{"compound": "A15 Mo3Al", "system": "zinc-for-molybdenum substitution, 1 in 24", "method": "r²SCAN+D3(BJ)-ATM", "density of states within about 0.4 eV of the Fermi level [states/eV per atom]": 0.490}